compound  symmetry  functional  avg. NN distance at the S site (4 neighbors) [Å]
cadmium mercury zinc sulfide Cd2HgZnS4  No. 8  HSE06  2.504